| Formula | Space group | Case | Method | Superconducting critical temperature Tc with 0.1 added electrons per atom in r2SCAN [K] | r2SCAN superconducting transition temperature from anisotropic theory with 0.1 added electrons per atom [K] | Electron-phonon coupling strength calculated with r2SCAN for 0.1 added electrons per atom | Logarithmic average phonon frequency ω_log at a doping of 0.1 electrons per atom in r2SCAN [meV] |
|---|---|---|---|---|---|---|---|
| PtSeS | R3m, No. 160 | carriers: electrons, per-atom: 0.1 | DFT (r2SCAN) | 6.1 | 6.4 | 0.66 | 18.3 |